DFT results

Within r²SCAN, Co₃PdPt₄ (space group Cmmm) is found to have a magnetisation of 0.85 T and a spin polarisation at Fermi level of -46 %.